Simulation summary

Compound; Space group; System; Functional; Remark; Activation energy for migration in the [001] direction [eV]; Activation energy for migration in three dimensions [eV]
tantalum nitride (TaN); P-62m, hexagonal; migration of the Cr interstitial; RPBE on r2SCAN geometries; "not checked against measurements; a lower path may be missing"; 1.23; 1.35